Simulation summary

r2SCAN with HSE06 band edges gives a hafnium atom occupying an aluminum lattice site in normal spinel Al$_2$MgO$_4$ (chemical potentials referenced to the elemental phases) (remark: not checked against measurements) an energy of defect formation with the Fermi level at the gap centre of -0.04 eV and a most stable charge state with the Fermi level at midgap of 1 e. r2SCAN + Landauer transport gives the Σ21 (4-21)[11-2] symmetric tilt grain boundary in rock-salt HfN (remark: this method missed its lab check on pure metals' clean boundaries; may not be converged) a specific resistance of 1.70 fΩ m², a mean probability of electron backscattering at the interface of 65.9 % and a Landauer conductance per unit area of 0.3879 ×10¹⁵ S/m².